* monoclinic Co-Ni-Al compound CoNiAl2 (space group Cm, no. 8): GGA-PBEsol (remark: without LO-TO splitting) highest phonon wavenumber at q = 0 (without LO–TO splitting) 394 1/cm
* L21 TiFe2Sn, shear strain of +3.6% between the [001] and [110] directions: MACE-MPA-0 (machine-learned potential) (remark: without LO-TO splitting) highest phonon wavenumber at q = 0 (without LO–TO splitting) 253 1/cm
* rhombohedral Ga3Al2PAs4 (space group R3m, no. 160), -2.4% axial strain in the [11-20] direction: GGA-PBEsol (remark: without LO-TO splitting) highest phonon wavenumber at q = 0 (without LO–TO splitting) 381 1/cm
* Mn6N (space group P-31m), +1.6% biaxial strain in the (0001) plane, other dimensions held: GGA-PBEsol (remark: without LO-TO splitting) highest phonon wavenumber at q = 0 (without LO–TO splitting) 660 1/cm